At the HSE06 on r2SCAN geometries level, an In atom (with a share of the trapped electrons; neighbours O at 2.17, 2.18, 2.32, 2.37 and 2.44 Å; nearest metal Zn at 2.65 Å; 1.87 Å from the defect) at an O vacancy (charge 0; the missing O was bonded to 2 In, 1 Ga and 1 Zn; nearest metals Zn at 1.5 Å, In at 1.9 Å, Ga at 2.1 Å, In at 3.0 Å and Ga at 3.6 Å) in InGaZnO$_4$ (amorphous, quench rate = 3 K/ps) (remark: such values missed their lab check, which had only other elements; a learned potential made the glass; includes a lasting rearrangement of the glass) shows a ¹¹⁵In quadrupolar coupling constant C_Q of -258 MHz and a quadrupole asymmetry parameter η of 0.61.